Simulation summary

Q: What does r2SCAN give for TaLaO4 (space group #36)?
A: The longest La bond length in the first coordination shell is 2.934 angstrom.

Task: estimate the PBEsol result for orthorhombic LuLaO3 (+0.8% equibiaxial strain in (010)).
Answer: longest La bond length in the first coordination shell 3.004 angstrom and (010) out-of-plane strain -0.721 %

Q: What does r2SCAN give for AuLa (space group #63) (-0.5% equibiaxial strain in (001))?
A: The longest La bond length in the first coordination shell is 3.232 angstrom and the (001) out-of-plane strain is 0.611 %.

Q: What does PBEsol give for Ba2LaCu3O7 (space group Pmmm) (+2% uniaxial strain along [001])?
A: The longest La bond length in the first coordination shell is 2.502 angstrom.

Task: estimate the PBE result for Al3YLa2O9 (space group #65).
Answer: longest La bond length in the first coordination shell 2.757 angstrom

Task: estimate the PBEsol result for YLaSiGeO7 (space group P1) (+1.2% biaxial strain in the (010) plane).
Answer: longest La bond length in the first coordination shell 2.574 angstrom and (010) out-of-plane strain -1.164 %

Task: estimate the PBEsol result for Ta3LaO9 (space group #12) (uniaxial strain ∥ [001]: +1.6%).
Answer: longest La bond length in the first coordination shell 2.812 angstrom and average transverse strain -0.592 %

Q: What does PBEsol give for La2OSe2 (space group #14) (-1.6% equibiaxial strain in (001))?
A: The longest La bond length in the first coordination shell is 2.434 angstrom and the (001) out-of-plane strain is 1.388 %.

Q: What does r2SCAN give for AlScLa2O6 (space group #12) (+1.5% equibiaxial strain in (100))?
A: The longest La bond length in the first coordination shell is 2.544 angstrom and the (100) out-of-plane strain is -1.108 %.

Task: estimate the r2SCAN result for La2WO6 (space group P212121) (+2% uniaxial strain along [010]).
Answer: longest La bond length in the first coordination shell 2.695 angstrom and average transverse strain -0.581 %

Q: What does PBE give for LuYLa2O6 (space group #6) (uniaxial strain ∥ [001]: -1%)?
A: The longest La bond length in the first coordination shell is 2.751 angstrom and the average transverse strain is 0.650 %.

Q: What does PBEsol give for CuLaS2 (space group #14) (uniaxial strain ∥ [010]: -2%)?
A: The longest La bond length in the first coordination shell is 3.462 angstrom and the average transverse strain is 0.726 %.

Task: estimate the PBE result for Al4Pd3Ag3La2 (space group #38) (-0.8% equibiaxial strain in (100)).
Answer: longest La bond length in the first coordination shell 3.674 angstrom and (100) out-of-plane strain 0.681 %